Simulation summary

At the RPBE-D3//r²SCAN+rVV10 level, NH2 adsorbed on AlN(10-10), with one NH2 on each top Al and one H on each top N (coverage 1.08 per nm², intact) (remark: not checked against measurements) shows an adsorption energy (negative if bound) of -0.42 eV.
According to r²SCAN+rVV10, trimethylchlorosilane adsorbed on clean GaP(110) (coverage 0.80 per nm², intact) (remark: this method missed its lab check) has an adsorption energy (negative if bound) of -0.66 eV.
At the RPBE-D3//r²SCAN+rVV10 level, HBr adsorbed on bare tetragonal SrTiO3(001), TiO2-ended (coverage 0.83 per nm², intact) (remark: not checked against measurements; the real surface's reconstruction is left out; at best metastable, as a reacted form is lower in r2SCAN+rVV10) shows an adsorption energy (negative if bound) of -0.27 eV.
According to RPBE-D3//r²SCAN+rVV10, acetylacetone (enol) adsorbed on bare β-Si3N4(10-10) (coverage 0.76 per nm², intact) (remark: not checked against measurements; at best metastable, as a reacted form is lower in r2SCAN+rVV10; a bond of the surface opens) has an adsorption energy (negative if bound) of -3.09 eV.
According to r²SCAN+rVV10//rev-vdW-DF2, Cl(ads) on Ir(111) predosed with N to 3.9 atoms per nm² (1.03 nm² cell) (remark: the same calculation in rev-vdW-DF2 missed its lab check on clean surfaces) has an adsorption energy (negative if bound) of -3.03 eV and a change in adsorption energy from the clean surface (positive if weaker) of 0.37 eV.
According to optB88-vdW//rev-vdW-DF2, CH<sub>3</sub>CH<sub>2</sub>I* on Br-precovered Mo(110), 5.3 Br nm⁻² (1.12 nm² cell) (remark: the same calculation in rev-vdW-DF2 missed its lab check on clean surfaces) has an adsorption energy (negative if bound) of -0.88 eV and a change in adsorption energy from the clean surface (positive if weaker) of 0.53 eV.
At the rev-vdW-DF2 level, MoO2Cl2 adsorbed on Si-terminated tetragonal MoSi2(112) precovered with 4.8 Cl per nm² (1.24 nm² cell) (remark: this method missed its lab check on clean surfaces; the surface itself rearranges; the layer rearranges into a higher form than its reference, and a lower one may exist) shows an adsorption energy (negative if bound) of -2.13 eV.
At the r²SCAN+rVV10//rev-vdW-DF2 level, N2O adsorbed on Rh(111) precovered with 1.3 hfac per nm² (1.57 nm² cell, hfac: hexafluoroacetylacetonate) (remark: the same calculation in rev-vdW-DF2 missed its lab check on clean surfaces; the slab's lower magnetic state isn't used) shows an adsorption energy (negative if bound) of -0.67 eV.
According to rev-vdW-DF2, H<sub>2</sub>O adsorbed on a (10-15) ruthenium surface already carrying 1.8 ethylcyclopentadienyl ligands per square nanometer (1.69 nm² cell) (remark: this method missed its lab check on clean surfaces) has an adsorption energy (negative if bound) of -0.71 eV.
At the HSE06-D3//r²SCAN+rVV10 level, WCl<sub>5</sub> on the Ge(100)-(2×1):Cl surface, one Cl on every dimer atom (coverage 0.78 per nm², intact) (remark: not checked against measurements) shows an adsorption energy (negative if bound) of -0.53 eV.
At the RPBE//rev-vdW-DF2 level, Cl(ads) on NbSi<sub>2</sub>(10-12) (Si termination, CH<sub>3</sub> precoverage 7.8 nm⁻²) (1.53 nm² cell) (remark: the same calculation in rev-vdW-DF2 missed its lab check on clean surfaces; the surface itself rearranges; may include a further rebuilding of the surface) shows an adsorption energy (negative if bound) of -2.80 eV and a change in adsorption energy from the clean surface (positive if weaker) of 0.42 eV.
At the rev-vdW-DF2 level, AlH3(N(CH3)3) adsorbed on Al/Sc-terminated Al3Sc(111) precovered with 2.5 acac per nm² (2.03 nm² cell, acac: acetylacetonate) (remark: this method missed its lab check on clean surfaces; it may split as it lands) shows an adsorption energy (negative if bound) of -0.92 eV.
At the optB88-vdW//rev-vdW-DF2 level, Ni(CH<sub>2</sub>CHCH<sub>2</sub>)<sub>2</sub> adsorbed on the mixed nickel/silicon-terminated (111) face of NiSi already covered with 5.2 chlorine atoms per square nanometer (1.16 nm² cell) (remark: the same calculation in rev-vdW-DF2 missed its lab check on clean surfaces; the layer rearranges into a higher form than its reference, and a lower one may exist; the search may have missed a lower arrangement of the layer) shows an adsorption energy (negative if bound) of -1.70 eV.
At the optB88-vdW//rev-vdW-DF2 level, the CH<sub>3</sub>Br/W(110) adsorption system (remark: the same calculation in rev-vdW-DF2 missed its lab check) shows an adsorption energy (negative if bound) of -0.84 eV and a formation energy (against CH4(g), HBr(g) and H2(g)) of -0.11 eV.
According to optB88-vdW//rev-vdW-DF2, SiH<sub>3</sub>CH<sub>3</sub> on CH<sub>2</sub>CHCH<sub>2</sub>-covered, Si-terminated NiSi<sub>2</sub>(111) (CH<sub>2</sub>CHCH<sub>2</sub> coverage 5.2 nm⁻²) (1.15 nm² cell) (remark: the same calculation in rev-vdW-DF2 missed its lab check on clean surfaces; the surface itself rearranges; the layer has a lower arrangement that the search missed; the search may have missed a lower arrangement of the layer) has an adsorption energy (negative if bound) of -0.42 eV and a change in adsorption energy from the clean surface (positive if weaker) of -0.07 eV.
According to r²SCAN+rVV10//rev-vdW-DF2, HN(CH<sub>3</sub>)<sub>2</sub>/NiAl(100) (Al-terminated) (remark: the same calculation in rev-vdW-DF2 missed its lab check) has an adsorption energy (negative if bound) of -1.52 eV and a formation energy (against CH4(g), NH3(g) and H2(g)) of 0.59 eV.
At the r²SCAN+rVV10//rev-vdW-DF2 level, F adatom on F-precovered (12.1 per nm²), Si-terminated tetragonal WSi<sub>2</sub>(112) (1.24 nm² cell) (remark: the same calculation in rev-vdW-DF2 missed its lab check on clean surfaces; the surface itself rearranges; the layer has a lower arrangement that the search missed; the search may have missed a lower arrangement of the layer; may include a further rebuilding of the surface) shows an adsorption energy (negative if bound) of -4.61 eV and a change in adsorption energy from the clean surface (positive if weaker) of 1.00 eV.
At the optB88-vdW//rev-vdW-DF2 level, SiH<sub>4</sub> on PF<sub>3</sub>-covered, Si-terminated CoSi<sub>2</sub>(111) (PF<sub>3</sub> coverage 1.8 nm⁻²) (1.12 nm² cell) (remark: the same calculation in rev-vdW-DF2 missed its lab check on clean surfaces) shows an adsorption energy (negative if bound) of -0.31 eV and a change in adsorption energy from the clean surface (positive if weaker) of -0.05 eV.
At the r²SCAN+rVV10 level, SiH<sub>2</sub>Cl<sub>2</sub> on H-covered GaN(0001) where H occupies 3/4 of the top-layer Ga atoms (coverage 0.95 per nm², intact) (remark: not checked against measurements; the slab has an unscreened polarization field; at best metastable, as a reacted form is lower in r2SCAN+rVV10; a bond of the surface opens) shows an adsorption energy (negative if bound) of -0.77 eV.
According to ωB97M-V//r²SCAN+rVV10, NH<sub>2</sub> on the unhydroxylated, clean rutile SnO<sub>2</sub>(110) slab (coverage 0.78 per nm², intact) (remark: not checked against measurements; depends on the slab's thickness) has an adsorption energy (negative if bound) of -1.69 eV.
At the RPBE//rev-vdW-DF2 level, cyclo[CH<sub>2</sub>CH<sub>2</sub>CH<sub>2</sub>CH<sub>2</sub>CH<sub>2</sub>CH<sub>2</sub>CHCH]/θ-CuAl<sub>2</sub>(101), Al/Cu termination (remark: the same calculation in rev-vdW-DF2 missed its lab check) shows an adsorption energy (negative if bound) of 0.11 eV and a formation energy (against CH4(g) and H2(g)) of 8.18 eV.
At the optB88-vdW//rev-vdW-DF2 level, Ru(Me-amd)2(CO)2 adsorbed on Al-terminated RuAl(100) precovered with 2.5 CH3 per nm² (1.61 nm² cell, Me-amd: N,N'-dimethylacetamidinate) (remark: the same calculation in rev-vdW-DF2 missed its lab check on clean surfaces) shows an adsorption energy (negative if bound) of -3.11 eV and a change in adsorption energy from the clean surface (positive if weaker) of -0.68 eV.
According to rev-vdW-DF2//r²SCAN+rVV10, Cl<sub>2</sub> adsorbed on the clean La<sub>2</sub>O<sub>3</sub>(0001) surface of the hexagonal phase (coverage 0.83 per nm², intact) (remark: not checked against measurements; partly dissociated, with a bond stretched by over 18%) has an adsorption energy (negative if bound) of -1.04 eV.
At the r²SCAN+rVV10 level, atomic N adsorbed on bare anatase TiO2(001) (coverage 0.78 per nm²) (remark: not checked against measurements; the real surface's reconstruction is left out; the surface is metastable, as it has a lower form; a bond of the surface opens) shows an adsorption energy (negative if bound) of -2.86 eV and an adsorption energy (against half a free N2 molecule) of 1.93 eV.
At the rev-vdW-DF2 level, CO(ads) on (Al,Rh)-terminated RhAl(110) with preadsorbed Al (11.9 nm⁻²) (1.01 nm² cell) (remark: this method missed its lab check on clean surfaces; the surface itself rearranges) shows an adsorption energy (negative if bound) of -0.89 eV and a change in adsorption energy from the clean surface (positive if weaker) of 0.99 eV.
At the r²SCAN+rVV10 level, SiMe3(NMe2) adsorbed on bare Si(111), with adatoms and rest atoms (2×2) (coverage 0.65 per nm², intact) (remark: this method missed its lab check) shows an adsorption energy (negative if bound) of -1.55 eV.
According to RPBE-D3//r²SCAN+rVV10, HNEt2 adsorbed on bare monoclinic HfO2(-111) (coverage 0.76 per nm², intact) has an adsorption energy (negative if bound) of -1.45 eV.
According to ωB97M-V//r²SCAN+rVV10, W(CO)6 adsorbed on hydroxylated bixbyite In2O3(111), with 3.4 bridging OH per nm² (coverage 0.56 per nm², intact) (remark: not checked against measurements; a bond of the surface opens) has an adsorption energy (negative if bound) of -0.85 eV.
At the RPBE//rev-vdW-DF2 level, atomic F adsorbed on Pt(111) (remark: the same calculation in rev-vdW-DF2 missed its lab check) shows an adsorption energy (negative if bound) of -2.67 eV and a formation energy (against HF(g) and H2(g)) of 1.01 eV.
According to HSE06-D3//r²SCAN+rVV10, ZnEt2 adsorbed on bare zinc-blende ZnS(110) (coverage 0.82 per nm², intact) (remark: the same calculation in r2SCAN+rVV10 missed its lab check) has an adsorption energy (negative if bound) of -1.14 eV.
According to ωB97M-V//r²SCAN+rVV10, NH<sub>2</sub> adsorbed on the hydroxylated (-111) surface of monoclinic ZrO<sub>2</sub> carrying 2.3 terminal OH, 2.3 bridging OH and 2.3 H<sub>2</sub>O per nm² (coverage 0.75 per nm², intact) (remark: not checked against measurements) has an adsorption energy (negative if bound) of -1.00 eV.
According to rev-vdW-DF2//r²SCAN+rVV10, SiMe3(NMe2) adsorbed on InP(100)-(2×2), ending in P dimers with one H each (coverage 0.72 per nm², intact) (remark: not checked against measurements) has an adsorption energy (negative if bound) of -0.63 eV.